Computed values

Hg2SeTe (Pmmn) by DFT (PBEsol) => R at 589 nm 54.84 %, real refractive index (589 nm) 4.697, optical constant k at λ = 589 nm 3.025, real refractive index (193 nm) 1.023, optical constant k at λ = 193 nm 1.507
orthorhombic Sc3AlGaN5 (Imm2) by MN15 => calculated lowest direct band-gap energy E_dir 3.878 eV
rhombohedral Sc4AuCu2Zn (R-3m) by HSE06 hybrid DFT => calculated energy gap 0.00 eV
tetragonal PbClI (P4/nmm) by rev-vdW-DF2 => volume per atom 30.5 Å³ per atom
Nb2WTiO8 (Cmmm) by PBEsol+DMFT => long-time d-shell moment in the paramagnet (maximum over sites) 0.136 Bohr magnetons, largest instantaneous d-shell moment m_inst 1.418 Bohr magnetons, quasiparticle mass enhancement factor m*/mb 1.083
VPd3 (Fmmm) by DFT (PBEsol) => mean density of states in a window of roughly ±0.4 eV centred on EF 0.844 states/eV per atom, largest local magnetic moment (spin contribution) 0.826 Bohr magnetons
tetragonal Ta5WCo4 (P4/mmm) by r2SCAN meta-GGA => bulk modulus B0 241 GPa
Cs2AgBiBr6 double perovskite by PET-OMat-S (machine-learned potential) => volume per atom 37.8 Å³ per atom